DFT results

formula  symmetry  functional  mass per unit volume [g/cm3]  formation energy with respect to competing phases [meV per atom]
Ga(OH)2F  P21/c, #14  vdW-DF3-opt2  3.77  30
ordered Ge0.5Si0.5O2  C2221, #20  DFT-PBEsol  3.13  61